Calculated properties

(1 0 2) tetragonal Sn2GeSi surface (space group I-42d) by r²SCAN => surface energy 0.9 J/m2